With r2SCAN+D3, averaged at 300 K, we obtain for Ar3Hg in P63/mmc an avg. mh* of 0.96 m₀.
Calculations on TaNbSe2Cl2 in P3m1 (temperature: 300) with Boltzmann equation in r2SCAN+D4 yield a BTE-calculated mean phonon thermal conductivity κph at 300 K using the r²SCAN functional of 32.77 W m-1 K-1, a lowest principal lattice thermal conductivity at 300 K from the phonon Boltzmann equation with r2SCAN force constants of 0.66 W m-1 K-1 and a wave-like tunneling fraction of the lattice thermal conductivity at 300 K from the Boltzmann transport equation with r2SCAN of 0.0 %.
With r2SCAN+rVV10, we obtain for VMnTe2 in #166 a volume of 23.7 Å³ per atom.
Calculations on Ca(SCN)2 (calcium thiocyanate) in #115 with r2SCAN meta-GGA yield a magnetic moment of 0.00 μ_B/atom.